## 2H-NbTe2 [#194]
r²SCAN+rVV10 results
remark: the magnetic order is undecided
net magnetic moment: 0.00 μB/atom

## MgMnO2 [R-3m]
r²SCAN+U results
net magnetic moment: 0.00 μB/atom

## Al5CaP3 [#160]
DFT (r2SCAN) results
net magnetic moment: 0.00 μB/atom

## N2O7V [#2]
r²SCAN+U+rVV10 results
net magnetic moment: 0.00 μB/atom

## CrF7Mo [#2]
r²SCAN+U results
net magnetic moment: 0.00 μB/atom

## Fe4Ge2Tb [#136]
DFT (r2SCAN) results
remark: 4f moments left out
net magnetic moment: 1.41 μB/atom

## FeMo3 [#223]
DFT (r2SCAN) results
net magnetic moment: 0.00 μB/atom

## IrSb2O5 [Pc]
r²SCAN+rVV10 results
net magnetic moment: 0.00 μB/atom

## Al4PdPt6Y [#187]
DFT (r2SCAN) results
net magnetic moment: 0.00 μB/atom

## CCaTaW [#38]
DFT (r2SCAN) results
net magnetic moment: 0.00 μB/atom

## O6Sn2Zr [#60]
r²SCAN+rVV10 results
net magnetic moment: 0.00 μB/atom

## AuCuMgO2 [#123]
DFT (r2SCAN) results
net magnetic moment: 0.00 μB/atom

## BBe2NO6 [#40]
r²SCAN+rVV10 results
net magnetic moment: 0.00 μB/atom

## Ga3AlO6 [R3]
DFT (r2SCAN) results
net magnetic moment: 0.00 μB/atom

## BFe4Sc [#191]
DFT (r2SCAN) results
net magnetic moment: 1.38 μB/atom

## BNiTe3 [#2]
DFT (r2SCAN) results
net magnetic moment: 0.00 μB/atom

## Li3CaCuTe3 [I-4m2]
r²SCAN+rVV10 results
net magnetic moment: 0.00 μB/atom

## Cr3GaPt4 [#123]
DFT (r2SCAN) results
net magnetic moment: 0.45 μB/atom

## B6Sb [#164]
r²SCAN+rVV10 results
net magnetic moment: 0.00 μB/atom

## LaAg3SnO5 [P21]
r²SCAN+rVV10 results
net magnetic moment: 0.00 μB/atom

## Si5W9 [#140]
DFT (r2SCAN) results
net magnetic moment: 0.00 μB/atom

## NbWMn4GaGe [R3m]
r²SCAN+rVV10 results
net magnetic moment: 1.32 μB/atom

## BiMnSi2 [#123]
r²SCAN+rVV10 results
remark: the magnetic order is undecided
net magnetic moment: 0.03 μB/atom

## NiSe [#12]
r²SCAN+rVV10 results
net magnetic moment: 0.00 μB/atom

## CuFeO5Sc2 [#187]
r²SCANh results
net magnetic moment: 0.00 μB/atom

## AgAuCuNaS2 [#70]
DFT (r2SCAN) results
net magnetic moment: 0.00 μB/atom

## Co2O3 [#12]
r²SCAN+U results
net magnetic moment: 0.00 μB/atom

## Bi5Sn3Tb [#10]
r²SCAN+rVV10 results
remark: 4f moments left out
net magnetic moment: 0.00 μB/atom

## In3NbS6 [#156]
r²SCAN+rVV10 results
remark: the magnetic order is undecided
net magnetic moment: 0.05 μB/atom

## NbGe6 [P3]
DFT (r2SCAN) results
net magnetic moment: 0.00 μB/atom

## Sb4Sc3Sr3 [#8]
DFT (r2SCAN) results
remark: the magnetic order is undecided
net magnetic moment: 0.10 μB/atom

## Mn2MoO5 [I41/amd]
DFT (r2SCAN) results
net magnetic moment: 0.00 μB/atom